Calculated properties

bare hexagonal La2O3(0001), F atom (bonded to 3 La of the surface) of reacted SF6 (split into F4S (on La) and 2 × F (on La)), coverage 0.83 per nm² by r²SCAN on r²SCAN+rVV10 geometries (remark: other products may be lower) → ground-state Bader charge of F -0.81 e
adsorbate-free β-Si$_3$N$_4$(0001), F atom (bonded to C; F-C 1.33 Å; one of 6 alike) of intact adsorbed octafluorocyclobutane, 0.67 nm⁻² coverage by r²SCAN on r²SCAN+rVV10 geometries (remark: the surface is metastable, as it has a lower form; at best metastable, as a reacted form is lower; less sure, as electrons probably drifted into a level that the hole pulls down) → Bader charge on core-ionised F, counting the hole's positive charge 0.08 e, number of electrons gained by the adsorbate on core-hole formation from Bader analysis, which overestimates the charge transfer 0.12
fluorinated wurtzite ZnO(10$\bar{1}$0) with 11.9 F per nm², F atom (bonded to 2 Zn of the surface) of reacted ClF3 (split into ClF2 (on O and Zn) and F (on Zn)), 0.75 nm⁻² coverage by r²SCAN on r²SCAN+rVV10 geometries (remark: the surface is metastable, as it has a lower form; other products may be lower) → ground-state Bader charge of F -0.67 e, Bader charge on core-ionised F, counting the hole's positive charge -0.02 e, number of electrons gained by the adsorbate on core-hole formation from Bader analysis, which overestimates the charge transfer 0.28
adsorbate-free Cu(100), F atom (bonded to 2 Cu of the surface; F-surface Cu 2.05 to 2.10 Å; one of 2 alike) of reacted SF6 (split into F3S (with no bond to the surface) and 3 × F (on Cu)), 0.99 nm⁻² coverage by r²SCAN on r²SCAN+rVV10 geometries (remark: other products may be lower) → ground-state Bader charge of F -0.70 e, Bader charge on core-ionised F, counting the hole's positive charge -0.06 e, number of electrons gained by the adsorbate on core-hole formation from Bader analysis, which overestimates the charge transfer 0.39